DFT results

[PBEsol] CdVO₂Se (P4/mmm, no. 123): enthalpy of formation = -1.3 eV atom⁻¹
[MACE-MPA-0 (machine-learned potential)] BaFe2PBi (I4mm): enthalpy of formation = -0.4 eV atom⁻¹
[PET-OMAD-S (machine-learned potential)] Sn₂C (P3̄m1, no. 164): enthalpy of formation = 0.9 eV atom⁻¹
[r2SCAN+rVV10] CdGeSe₂ (P6̄m2, no. 187) (remark: doubtful: it includes the strain energy of another functional's geometry): enthalpy of formation = -0.2 eV atom⁻¹
[rev-vdW-DF2] HfPtS4 (P2/m): enthalpy of formation = -1.0 eV atom⁻¹
[LDA] Hf₃Zr₃AlGe (R3̄, no. 148) (remark: doubtful: it includes the strain energy of another functional's geometry): enthalpy of formation = -0.3 eV atom⁻¹
[PBEsol] CsRbIn₂Cl₆ (F4̄3m, no. 216): enthalpy of formation = -1.5 eV atom⁻¹
[LDA] Sn₃HfO₈ (Cmmm, no. 65) (remark: doubtful: it includes the strain energy of another functional's geometry): enthalpy of formation = -2.4 eV atom⁻¹
[PBEsol] cubic GeTe (Fm-3m): enthalpy of formation = -0.1 eV atom⁻¹ [experiment: GeTe (R3m): formation enthalpy = -32.64 kJ/mol (298 K)]
[PBE] half-Heusler yttrium palladium bismuthide (F4̄3m, no. 216): enthalpy of formation = -1.0 eV atom⁻¹
[LDA] Au₂In (P6₃/mmc, no. 194) (remark: doubtful: it includes the strain energy of another functional's geometry): enthalpy of formation = -0.1 eV atom⁻¹
[PBEsol] MgCd2Zn2HgO6 (Cm): enthalpy of formation = -1.3 eV atom⁻¹
[PBE+U] K₃Ni₂O₄ (Cmcm, no. 63): enthalpy of formation = -1.3 eV atom⁻¹
[PBE] LuYOsZn (F-43m): enthalpy of formation = -0.3 eV atom⁻¹
[MACE-MPA-0 (machine-learned potential)] AsNbO4 (Pnna): enthalpy of formation = -2.1 eV atom⁻¹
[TPSS] Ti₃MoS₈ (P6̄m2, no. 187) (remark: doubtful: it includes the strain energy of another functional's geometry): enthalpy of formation = -1.1 eV atom⁻¹
[r2SCAN] HfZrSn₂O₈ (P2, no. 3): enthalpy of formation = -2.8 eV atom⁻¹
[PET-MAD-S 1.6 (machine-learned potential)] HfZr₂TiN₄ (Cccm, no. 66): enthalpy of formation = -1.9 eV atom⁻¹
[MACE-MPA-0 (machine-learned potential)] Fe₂Co₂Pt (R3m, no. 160): enthalpy of formation = 0.1 eV atom⁻¹
[PBE] In₅P₃As₂ (Imm2, no. 44) (remark: doubtful: it includes the strain energy of another functional's geometry): enthalpy of formation = -0.2 eV atom⁻¹
[revPBE] Cr₆GaPb (Pm3̄, no. 200) (remark: doubtful: it includes the strain energy of another functional's geometry): enthalpy of formation = 0.3 eV atom⁻¹
[PBE] Sr₂Pt₅Zn₅ (Amm2, no. 38) (remark: doubtful: it includes the strain energy of another functional's geometry): enthalpy of formation = -0.6 eV atom⁻¹
[PBE] ScVSi₂ (Pmn2₁, no. 31) (remark: doubtful: it includes the strain energy of another functional's geometry): enthalpy of formation = -0.6 eV atom⁻¹
[PET-MAD-S 1.6 (machine-learned potential)] CaHgBr₃ (R3c, no. 161): enthalpy of formation = -1.5 eV atom⁻¹